Calculated properties

Within PBE0-D3(BJ)/SMD//B3LYP-D4 with no outer waters, the aqueous conversion of [Zn(C2H4O7P2)(H2O)3]²⁻ (distorted trigonal bipyramidal, singlet, ligand bound by 2 phosphoryl O, protonated at alcohol O) to [Zn(C2H5O7P2)(OH)(H2O)]²⁻ (tetrahedral, singlet, ligand bound by 2 phosphoryl O, protonated at alcohol O and phosphoryl O) (balanced by liquid water; ligand, in any protonation state: 1-hydroxyethane-1,1-diphosphonate) (remark: not checked against measurements) is found to have a standard ΔG at 25 °C of -18.5 kJ/mol. Within r2SCAN-D4/SMD//B3LYP-D4 with no outer waters, the aqueous conversion of [Zn(H3SiO4)(OH)(H2O)4] (octahedral, singlet, ligand bound by 1 O, protonated at O ×3) to [Zn(H3SiO4)(OH)(H2O)3] (trigonal bipyramidal, singlet, ligand bound by 1 O, protonated at O ×3) (balanced by liquid water; ligand, in any protonation state: silicate) (remark: not checked against measurements) is found to have a standard ΔG at 25 °C of 3.3 kJ/mol. the aqueous conversion of [MnF4(H2O)2]²⁻ (octahedral, sextet) to [MnF4]²⁻ (tetrahedral, sextet) (equation balanced using liquid H2O) was studied in ωB97M-V/SMD//B3LYP-D4 with 12 explicit outer waters and a learned potential's vibrations (remark: not checked against measurements; unsure by about 10 kJ/mol), where its standard ΔG at 25 °C equals 1.0 kJ/mol. Within PBE0-D3(BJ)/SMD//B3LYP-D4 with no outer waters, the aqueous conversion of [Cd(C2O4)(H2O)4] (octahedral, singlet, ligand bound by 2 carboxyl O) to [Cd(C2O4)(H2O)5] (pentagonal bipyramidal, singlet, ligand bound by 2 carboxyl O) (balanced by liquid water; ligand, in any protonation state: oxalate) (remark: not checked against measurements) is found to have a standard ΔG at 25 °C of 8.7 kJ/mol. the aqueous conversion of [Zn(C8H4O4)(H2O)5] (octahedral, singlet, ligand bound by 1 carboxyl O) to [Zn(C8H4O4)(H2O)4] (trigonal bipyramidal, singlet, ligand bound by 1 carboxyl O) (balanced by liquid water; ligand, in any protonation state: phthalate) was studied in ωB97M-V/SMD//B3LYP-D4 with no outer waters (remark: not checked against measurements), where its standard ΔG at 25 °C equals 11.7 kJ/mol. the aqueous conversion of [Cu(C6H5O7)(OH)(H2O)]²⁻ (distorted square pyramidal, doublet, ligand bound by 1 alcohol OH and 2 carboxyl O, protonated at coordinated alcohol O) to [Cu(C6H5O7)(OH)(H2O)2]²⁻ (square pyramidal, doublet, ligand bound by 1 alcohol OH and 1 carboxyl O, protonated at coordinated alcohol O) (balanced by liquid water; ligand, in any protonation state: citrate) was studied in PBE0-D3(BJ)/SMD//B3LYP-D4 with no outer waters (remark: not checked against measurements), where its standard ΔG at 25 °C equals 13.7 kJ/mol. Within r2SCAN-D4/SMD//B3LYP-D4 with no outer waters, the aqueous conversion of [TeO2(HO2)(OH)3]²⁻ (octahedral, singlet, ligand bound by 1 O, protonated at O) to [TeO3(HO2)(OH)]²⁻ (trigonal bipyramidal, singlet, ligand bound by 1 O, protonated at O) (balanced by liquid water; ligand, in any protonation state: peroxide) (remark: not checked against measurements) is found to have a standard ΔG at 25 °C of 16.7 kJ/mol. the aqueous conversion of [TiOCl2(OH)(H2O)2]⁻ (distorted octahedral, singlet) to [TiOCl2(OH)(H2O)]⁻ (square pyramidal, singlet) (balanced by liquid water) was studied in r2SCAN-D4/SMD//B3LYP-D4 with no outer waters (remark: not checked against measurements), where its standard ΔG at 25 °C equals -3.3 kJ/mol. Within ωB97M-V/SMD//B3LYP-D4 with no outer waters, the aqueous conversion of [Zr(CH3O3S)(OH)3(H2O)2] (distorted octahedral, singlet, ligand bound by 1 sulfuryl O) to [Zr(CH3O3S)(OH)3(H2O)] (trigonal bipyramidal, singlet, ligand bound by 1 sulfuryl O) (balanced by liquid water; ligand, in any protonation state: methanesulfonate) (remark: not checked against measurements) is found to have a standard ΔG at 25 °C of 23.3 kJ/mol. the aqueous conversion of [RuF3(OH)2(H2O)]⁻ (octahedral, triplet) to [RuF3(OH)2(H2O)]⁻ (octahedral, singlet) was studied in r2SCAN-D4/SMD//B3LYP-D4 with no outer waters (remark: not checked against measurements), where its standard ΔG at 25 °C equals 68.2 kJ/mol. Within PBE0-D3(BJ)/SMD//B3LYP-D4 with no outer waters, the aqueous conversion of [Sb(OH)(H2O)4]²⁺ (distorted square pyramidal, singlet) to [Sb(OH)(H2O)3]²⁺ (seesaw, singlet) (equation balanced using liquid H2O) (remark: not checked against measurements) is found to have a standard ΔG at 25 °C of 8.4 kJ/mol. the aqueous conversion of [Zn(C2H7NO)2(H2O)2]²⁺ (octahedral, singlet, ligand bound by 2 alcohol OH and 2 amine N, protonated at coordinated alcohol O ×2) to [Zn(C2H7NO)2(H2O)3]²⁺ (octahedral, singlet, ligand bound by 1 alcohol OH and 2 amine N, protonated at alcohol O and coordinated alcohol O) (balanced by liquid water; ligand, in any protonation state: ethanolamine) was studied in PBE0-D3(BJ)/SMD//B3LYP-D4 with no outer waters (remark: not checked against measurements), where its standard ΔG at 25 °C equals 15.5 kJ/mol. the aqueous conversion of [TiO(HPO4)(H2O)4] (distorted octahedral, singlet, ligand bound by 1 phosphoryl O, protonated at phosphoryl O) to [Ti(H2PO4)(OH)3(H2O)2] (octahedral, singlet, ligand bound by 1 phosphoryl O, protonated at phosphoryl O ×2) (balanced by liquid water; ligand, in any protonation state: phosphate) was studied in LC-ωPBE-D3(BJ)/SMD//B3LYP-D4 with no outer waters (remark: not checked against measurements), where its standard ΔG at 25 °C equals 3.4 kJ/mol. Within r2SCAN-D4/SMD//B3LYP-D4 with no outer waters, the aqueous conversion of [Ti(C2H3O3)(OH)3(H2O)] (distorted octahedral, singlet, ligand bound by 1 alcohol OH and 1 carboxyl O, protonated at coordinated alcohol O) to [Ti(C2H2O3)(OH)2(H2O)2] (octahedral, singlet, ligand bound by 1 alcohol O and 1 carboxyl O) (balanced by liquid water; ligand, in any protonation state: glycolate) (remark: not checked against measurements) is found to have a standard ΔG at 25 °C of -10.0 kJ/mol. the aqueous conversion of [Hf(H3SiO4)(OH)5]²⁻ (octahedral, singlet, ligand bound by 1 O, protonated at O ×3) to [Hf(H2SiO4)(OH)4]²⁻ (octahedral, singlet, ligand bound by 2 O, protonated at O ×2) (balanced by liquid water; ligand, in any protonation state: silicate) was studied in ωB97M-V/SMD//B3LYP-D4 with no outer waters (remark: not checked against measurements), where its standard ΔG at 25 °C equals 16.3 kJ/mol. Within r2SCAN-D4/SMD//B3LYP-D4 with no outer waters, the aqueous conversion of [VOF3(H2O)]⁻ (distorted trigonal bipyramidal, doublet) to [VOF3(H2O)2]⁻ (octahedral, doublet) (equation balanced using liquid H2O) (remark: not checked against measurements) is found to have a standard ΔG at 25 °C of 11.8 kJ/mol. Within ωB97M-V/SMD//B3LYP-D4 with no outer waters, the aqueous conversion of [ReO3Cl(OH)(H2O)]⁻ (distorted octahedral, singlet) to [ReO3Cl(OH)]⁻ (trigonal bipyramidal, singlet) (equation balanced using liquid H2O) (remark: not checked against measurements) is found to have a standard ΔG at 25 °C of -19.9 kJ/mol. Within LC-ωPBE-D3(BJ)/SMD//B3LYP-D4 with no outer waters, the aqueous conversion of [Si(C7H4O3)(OH)3]⁻ (trigonal bipyramidal, singlet, ligand bound by 1 carboxyl O and 1 phenolic O) to [SiO(C7H4O3)(OH)]⁻ (tetrahedral, singlet, ligand bound by 1 carboxyl O and 1 phenolic O) (balanced by liquid water; ligand, in any protonation state: salicylate) (remark: not checked against measurements) is found to have a standard ΔG at 25 °C of 25.0 kJ/mol. Within PBE0-D3(BJ)/SMD//B3LYP-D4 with no outer waters, the aqueous conversion of [SnCl(OH)(H2O)2] (seesaw, singlet) to [SnCl(OH)(H2O)] (trigonal pyramidal, singlet) (equation balanced using liquid H2O) (remark: not checked against measurements) is found to have a standard ΔG at 25 °C of -7.1 kJ/mol. Within r2SCAN-D4/SMD//B3LYP-D4 with no outer waters, the aqueous conversion of [WO2F2(OH)(H2O)]⁻ (distorted octahedral, singlet) to [WO2F2(OH)]⁻ (trigonal bipyramidal, singlet) (equation balanced using liquid H2O) (remark: not checked against measurements) is found to have a standard ΔG at 25 °C of 5.2 kJ/mol. the aqueous conversion of [WO(HO2)(O2)2(H2O)]⁻ (distorted pentagonal bipyramidal, singlet, ligand bound by 5 O, protonated at O) to [WO(HO2)(O2)2]⁻ (pentagonal pyramidal, singlet, ligand bound by 5 O, protonated at O) (balanced by liquid water; ligand, in any protonation state: peroxide) was studied in ωB97M-V/SMD//B3LYP-D4 with no outer waters (remark: not checked against measurements; a structure keeps a stray imaginary mode), where its standard ΔG at 25 °C equals 0.8 kJ/mol. the aqueous conversion of [Si(H2SiO4)(OH)3]⁻ (tetrahedral, singlet, ligand bound by 1 O, protonated at O ×2) to [Si(H3SiO4)(OH)4]⁻ (trigonal bipyramidal, singlet, ligand bound by 1 O, protonated at O ×3) (balanced by liquid water; ligand, in any protonation state: silicate) was studied in LC-ωPBE-D3(BJ)/SMD//B3LYP-D4 with no outer waters (remark: not checked against measurements), where its standard ΔG at 25 °C equals 16.9 kJ/mol. the aqueous conversion of [Fe(C2H4NO2)2(H2O)2]⁺ (octahedral, sextet, ligand bound by 2 amine N and 2 carboxyl O) to [Fe(C2H4NO2)(C2H5NO2)(OH)(H2O)3]⁺ (octahedral, sextet, ligand bound by 1 amine N and 1 carboxyl O, protonated at amine N) (balanced by liquid water; ligand, in any protonation state: glycinate) was studied in ωB97M-V/SMD//B3LYP-D4 with no outer waters (remark: not checked against measurements), where its standard ΔG at 25 °C equals 29.8 kJ/mol. the aqueous conversion of [Ni(C6H4O2)(OH)(H2O)3]⁻ (octahedral, triplet, ligand bound by 2 phenolic O) to [Ni(C6H4O2)(OH)(H2O)]⁻ (tetrahedral, triplet, ligand bound by 2 phenolic O) (balanced by liquid water; ligand, in any protonation state: catecholate) was studied in ωB97M-V/SMD//B3LYP-D4 with no outer waters (remark: not checked against measurements), where its standard ΔG at 25 °C equals 8.5 kJ/mol.